First-principles data

When the (010) Mg2CdTe3 surface [Cc] (thickness t = 20.5 Å) is calculated with HSE06, the calculated smallest direct gap is 2.781 eV.
We ran rVV10 on a neutral Mo monovacancy (V_{Mo}) (next to 2 S and 4 Te) in ordered W0.25Mo0.75STe [Pmm2] (24-atom supercell, elemental reference states) and found that its defect formation energy is 3.32 eV.
We ran HSE06 on Yb2InGe2 [P4/mbm] and found that its density of states within about 0.4 eV of the Fermi level is 0.400 states/eV per atom.
When a nanosheet of AuHS [Aem2] (2 layers thick) is calculated with optB88-vdW, the electron affinity is 2.73 eV.